{"formula": "MnFe3B3", "sg": "Pnma", "xc": "a learned potential, on a structure that the potential relaxed and DFT didn't", "V_MLIP (MLIP-relaxed geometry, not DFT-relaxed) [Å3/atom]": 8.66, "formation energy from a machine-learning potential on its own relaxed structure without DFT relaxation [eV/atom]": -0.285, "machine-learned force field energy above the hull of competing phases (MLFF-optimised geometry, not optimised by DFT) [meV atom⁻¹]": 22}